{"formula": "K3CoF6", "sg": "P-1", "xc": "r2SCAN+U", "magnetic moment per atom [Bohr magnetons per atom]": 0.00}
{"formula": "monoclinic rubidium metaphosphate", "sg": "Cc, #9", "xc": "HSE06", "calculated band gap E_g [eV]": 6.75}